First-principles data

(100)-oriented PdSrP surface in I4$_{1}$md, 6.3 Å film by MS1 -> computed band gap 0.00 eV
AsSe$_{2}$ in C2 by HSE03 -> computed band gap 1.72 eV
OsCoV$_{2}$ in P4/mmm by PBEsol+DMFT -> computed band gap 0.00 eV
Ti5RhCo4 in P4/mmm by HSE -> computed band gap 0.00 eV
Sr2CuP2O8 in C2/m, (001) surface, 6.3 Å film by HSE (remark: not the ground state) -> computed band gap 3.68 eV
(010)-oriented LuO$_{2}$ surface in C2/m, 7.1 Å film by HSE -> computed band gap 3.84 eV
(100)-oriented ordered Ga$_{0.5}$Al$_{0.5}$As$_{0.5}$Sb$_{0.5}$ surface in Pmm2, 18.8 Å film by WC -> computed band gap 0.60 eV
CdO (cadmium oxide) in P6$_{3}$/mmc, (0001) facet, 7.1 Å film by HSE12 -> computed band gap 2.13 eV [experiment: bulk CdO (Fm-3m): optical gap 2.1 eV (mostly optical values, may exceed electronic gap)]
(11$\bar{2}$0)-oriented Zn$_{2}$Rh$_{3}$Sb surface in P$\bar{3}$m1, 8.7 Å film by GGA-PBEsol -> computed band gap 0.00 eV
La$_{4}$PSeS$_{2}$ in I$\bar{4}$m2 by r²SCAN -> computed band gap 0.00 eV
orthorhombic CrEuO$_{3}$ by HSE (remark: not the ground state; doubtful) -> computed band gap 1.29 eV
AgAuTa, slab model of the (110) surface, about 8 Å thick by HSE -> computed band gap 0.00 eV